Simulation summary

[r2SCAN+rVV10] isolated slab with 4 metal-atom layers built from bulk P42/nmc Hf₀.₅Zr₀.₅O₂ in the (101) orientation, clean slab, Hf and Zr on alternating planes, indexed to a 3.6 × 3.6 × 5.2 Å bulk cell (remark: not checked against measurements): layer-resolved ECoN, cation layer 1 from the higher-E_vac surface = 6.1, layer-resolved ECoN, cation layer 2 from the higher-E_vac surface = 7.1, layer-resolved ECoN, cation layer 3 from the higher-E_vac surface = 7.1, layer-resolved ECoN, cation layer 4 from the higher-E_vac surface = 6.1
[HSE06 on r2SCAN geometries] amorphous InGaZnO4 of low density (5.53 g/cm³), In atom (bonded to 6 O; 3.75 Å from the defect) at an O vacancy holding one H (charge -1; as H on metal; the missing O was bonded to 2 In and 1 Zn; nearest metals Zn at 1.7 Å, In at 1.7 Å, In at 2.3 Å, Zn at 3.2 Å and In at 3.3 Å) (remark: such values missed their lab check, which had only other elements; a learned potential made the glass; metals trap two of the electrons, and in HSE06 such forms are almost never as stable as charge +1): ¹¹⁵In quadrupole coupling C_Q (eQV_zz/h) = 238 MHz
[r2SCAN + a Boltzmann size-effect model] B2 AgSc (Pm-3m), single-crystalline, specularity parameter p = 0, average over crystal orientations (remark: not checked against measurements; its bulk resistivity comes from a calculation that missed its lab check): resistivity at 295 K for a film thickness of 5 nm = 29.3 μΩ cm, resistivity at 295 K for a film thickness of 10 nm = 23.9 μΩ cm, resistivity at 295 K for a film thickness of 20 nm = 21.4 μΩ cm, resistivity at 295 K for a film thickness of 50 nm = 20.0 μΩ cm
[rev-vdW-DF2] Langmuir–Hinshelwood step BH₃* + Cl* → BH₂* + HCl* on the (110) surface of Mo precovered with 5.3 Cl per nm², lateral cell area: 1.12 nm² (remark: the layer rearranges into a higher form than its reference, and a lower one may exist): d_TS(B-H), breaking bond = 1.77 Å, H-Cl bond length in the transition state (forming bond) = 1.40 Å, magnitude of the TS imaginary frequency with the slab atoms held fixed = 377 cm-1, total net Bader charge of the adsorbed species in the TS geometry = -0.82 e, zero-point energy contribution to the forward activation barrier = -0.10 eV
[rev-vdW-DF2] layer of adsorbed N(CH₃)₂ on N-terminated ε-TaN(10-11), lateral cell area: 1.12 nm²: Φ(θ = 0.9 nm⁻²) = 3.94 eV, average net Bader charge on each adsorbate at 0.9 nm^-2 = -0.46 e, Φ(θ = 1.8 nm⁻²) = 3.71 eV, average net Bader charge on each adsorbate at 1.8 nm^-2 = -0.47 e, Φ(θ = 2.7 nm⁻²) = 3.61 eV, average net Bader charge on each adsorbate at 2.7 nm^-2 = -0.49 e
[RPBE//r2SCAN+rVV10] (0001) surface of fluorinated α-Al₂O₃, 10.2 F atoms/nm², reaction Al* + 3 F* + 2 H(Me2amd)(g) → Al vacancy + AlF(Me2amd)2(g) + 2 HF(g) (Me2amd = N,N'-dimethylacetamidinate) at a top Al atom (originally bonded to 3 F and 3 O), for a reconstructed variant of the surface, lateral cell area 1.37 nm² (remark: r2SCAN+rVV10 missed its lab check on which materials etch; the starting site has a lower form; the surface has many rebuilt forms, and lower ones may exist): overall reaction energy, normalized per atom removed = 3.38 eV
[r2SCAN+rVV10] a free-standing (001) film of 6 cation layers cut from β (C2/m) Ga2O3, indexed on a 12.2 × 3.0 × 5.8 Å cell, at -2% biaxial strain, bare (remark: not checked against measurements): cation Bader charge averaged over cation layer 1 on both sides (layer 1 = outermost) = 1.89 e, cation Bader charge averaged over cation layer 2 on both sides (layer 1 = outermost) = 1.95 e, cation Bader charge averaged over cation layer 3 on both sides (layer 1 = outermost) = 1.96 e
[RPBE on r2SCAN+rVV10 geometries] orthorhombic (Pca2_1) Hf₀.₅Zr₀.₅O₂(111) ferroelectric capacitor with Ru(0001) electrodes at zero bias, 6 cation planes thick, ordered alloy, hcp Ru strained to fit the film, abrupt single-domain model, polarization counted from cubic fluorite, with Y in place of all the outermost cations and 1/2 O removed for each outermost cation at its top interface, polarized toward the top interface (remark: the same calculation in HSE06 missed its lab check): E_C − E_F at the interface that the polarisation points away from = 1.58 eV, E_C − E_F at the interface that the polarisation points towards = 1.86 eV, hole Schottky barrier height with polarization pointing away from the interface = 2.49 eV, Φ_p (P pointing toward the interface) = 2.21 eV
[r²SCAN] gallium(III) nitride (GaN), Nᵢ–Nᵢ, charge +2, Cs symmetry, atom: one of the defect's two N, with 2 N and 1 Ga as neighbours (remark: the defect has a further local mode, which wasn't calculated): on-site IFC along the stiffest principal axis (rest of the lattice fixed) = 60.6 eV/Å², middle eigenvalue of the on-site force-constant matrix with all other atoms held fixed = 48.6 eV/Å², lowest eigenvalue of the single-atom Hessian (all other atoms frozen) = 9.36 eV/Å²
[r2SCAN-D4//ωB97X-D3(BJ)] gas-phase ion-pair formation e⁻ + Mg(allyl) → Mg⁺ + allyl⁻ + e⁻ (remark: not checked against measurements): E_th (thermochemical, 0 K) = 7.81 eV
[r²SCAN] baddeleyite-type hafnium dioxide, Ar hopping between interstitial positions, path: the lowest for long-range travel within one plane, charge 0 (remark: a rival form or path lies close; not checked against measurements): migration barrier at a hydrostatic volumetric strain of -1.5% = 2.702 eV, migration barrier at a hydrostatic volumetric strain of +1.5% = 2.350 eV, hopping barrier for (001) biaxial strain of -2% = 2.911 eV, hopping barrier for (001) biaxial strain of +2% = 2.003 eV, activation energy for migration with uniaxial stress along [100] giving -1% strain = 2.614 eV, activation energy for migration with uniaxial stress along [100] giving +1% strain = 2.447 eV
[r2SCAN+rVV10] vacuum-separated ZrO₂ (111) slab containing 5 cation planes and constructed from the non-centrosymmetric orthorhombic structure (space group Pca2_1), P ∥ c, F⁻(ads) on the P+ face and substitutional F_O on the P− face, 2 of each per 46 Å² cell (remark: not checked against measurements): parent bulk phase energy with the monoclinic (P21/c) bulk set to zero = 34.8 meV per cation, difference in vacuum energy level, positively poled face minus negatively poled face = 0.01 eV, IE shift vs. bare film (from bulk E_v, avg. of both faces) = -0.82 eV
[HSE06 (partly with r2SCAN force constants) + T-matrix and Boltzmann transport] 3C-carborundum (F-43m), point defect In_Si, -1 charge state, 1 × 10²⁰ defects per cm³, excluding phonon scattering by free carriers (remark: the same calculation in r2SCAN missed its lab check on dopants that give free carriers; may not be converged in the phonon mesh; from a small supercell, whose images affect the defect strongly): κ_lat at 300 K with the defects modeled as pure mass disorder = 218 W/(m K)
[HSE06 on r2SCAN geometries] amorphous indium gallium oxide with an atomic In:Ga ratio of 3:1, O atom (neighbours In at 2.04 Å (which has 5 O), In at 2.14 Å (6 O), In at 2.17 Å (5 O); 5.48 Å from the defect) at an O vacancy holding one H (charge 0; as H on metal; the missing O was bonded to 2 In and 2 Ga; nearest metals Ga at 2.0 Å, In at 2.3 Å, Ga at 2.4 Å, In at 2.4 Å and Ga at 3.4 Å) (remark: a learned potential made the glass; it may ionize in a larger cell; this form is never the stable one in HSE06): s contribution to the local spin moment in the PAW sphere = 0.008 electrons, p-orbital spin population in the atom's PAW sphere = 0.049 electrons
[ωB97M-V without VV10//ωB97X-D3(BJ)] gaseous TiOCl2, name: dichlorooxotitanium (remark: not checked against measurements): mean static electronic polarizability ⟨α⟩ = 9.34 Å³
[RPBE//rev-vdW-DF2] splitting of surface-bound CH₃C(CH₂)₂NH₂ into surface-bound CH₃C(CH)(CH₂)NH₂ and one hydrogen adatom on the (001) face of beta-Mo₂N terminated by molybdenum and nitrogen: activation barrier relative to the adsorbed reactant = 0.69 eV